Ac4IrBr5 (Immm); r2SCAN+rVV10; real part of the dielectric function at 633 nm 5.0; dielectric loss factor ε″ at 633 nm wavelength 2.9
Zr4CoAl (I422); DFT-r2SCAN; real part of the dielectric function at 633 nm -5.4; dielectric loss factor ε″ at 633 nm wavelength 20
YIr3Si2 (Imma); DFT-r2SCAN; real part of the dielectric function at 633 nm 8.9; dielectric loss factor ε″ at 633 nm wavelength 16
V12Ge3As (Pmmm); DFT-r2SCAN; real part of the dielectric function at 633 nm 2.4; dielectric loss factor ε″ at 633 nm wavelength 33